crystal  system  method  remark  base-10 logarithm of the per-site net rate in s⁻¹ at 150 °C, assuming no competing reactions  base-10 logarithm of the per-site net rate in s⁻¹ at 250 °C, assuming no competing reactions  base-10 logarithm of the per-site net rate in s⁻¹ at 350 °C, assuming no competing reactions
amorphous HfO2 with 6.7 OH/nm²  reaction O-H* + Hf(MeCp)2Me(OMe) → O-Hf(MeCp)2Me* + MeOH (Hf(MeCp)2Me(OMe) = methoxo(methyl)bis(methylcyclopentadienyl)hafnium) at a full inhibitor layer of ethanol (bound by EtOH + OH* → C2H5O* + H2O; 5.9 per nm²), less one molecule per cell,, surface cell area 1.19 nm², p = 10 Pa  transition-state theory on rev-vdW-DF2//r²SCAN+rVV10  not checked against measurements; a spectator ligand has slipped on or left its metal; one patch of a glass that a learned potential made; with estimated vibrations  -30.1  -25.1  -21.8
bare Cu(111)  reaction [C4H9S]* + Ru(EtCp)(NC4H4) → EtCp* + [C4H9S]Ru(NC4H4) (Ru(EtCp)(NC4H4) = (ethylcyclopentadienyl)(pyrrolyl)ruthenium) at a full inhibitor layer of butanethiol (bound by BuSH → C4H9S* + ½ H2; 6.1 per nm²), 1.48 nm² cell, gas at 10 Pa  transition-state theory on optB88-vdW//r²SCAN+rVV10  not checked against measurements; a structure isn't fully relaxed; a surface atom is drawn up, over an unknown barrier; an inhibitor lifts off the surface, over an unknown barrier; from a constrained structure, not a true saddle; the final products' energy is unknown; with estimated vibrations  -42.2  -34.2  -28.8
amorphous SiO2 with 4.1 OH/nm²  reaction O-H* + Cu(dmap)2 → O-Cu(dmap)* + Hdmap (Cu(dmap)2 = bis(1-dimethylamino-2-propoxo)copper) at a full inhibitor layer of (dimethylamino)trimethylsilane (bound by SiMe3(NMe2) + H* → SiC3H9* + C2H7N; 2.8 per nm²), less one molecule per cell,, surface cell area 1.45 nm², p = 10 Pa  transition-state theory on r²SCAN+rVV10  not checked against measurements; an unconfirmed saddle; one patch of a glass that a learned potential made; the slab has a lower form; with estimated vibrations  -1.6  -1.6  -1.9